Computed values

CaAlSnN3 (space group No. 8) / HSE / calculated least direct gap 2.89 eV / density 4.47 g/cm³
ScInAl2O6 (space group No. 11) / HSE / calculated least direct gap 5.50 eV